Compound; System; Theory; Remark; Quadrupole coupling C_Q of ¹¹⁵In [MHz]
amorphous InGaZnO4 (cooled at 3 K/ps); "In atom (bonded to 6 O; 3.56 Å from the defect) at an O vacancy holding one H (charge +1; as H on metal; the missing O was bonded to 1 In, 1 Ga and 2 Zn; nearest metals Ga at 1.9 Å, Zn at 2.1 Å, Zn at 2.5 Å, In at 2.6 Å and Ga at 3.5 Å)"; HSE06 on r2SCAN geometries; "such values missed their lab check, which had only other elements; a learned potential made the glass"; 102